Simulation summary

crystal  case  functional  remark  free-surface segregation energy E_seg^FS (solute on the TiN fracture surface, referenced to a substitutional site in bulk NiSi2, negative if bound) [eV]
Al substituting for Ni at the coincidence interface of Si-terminated NiSi2(111) with N-terminated TiN(111)  one solute atom per 0.88 nm², matched at 7:12 surface cells, rotated by 10.9°, TiN strained by -2.8% and -2.8%  DFT-r2SCAN  not checked against measurements; an idealized interface, with no sites tried inside the TiN; may not be fully relaxed; the conductor would break within itself first; the fracture surfaces are metastable  -2.78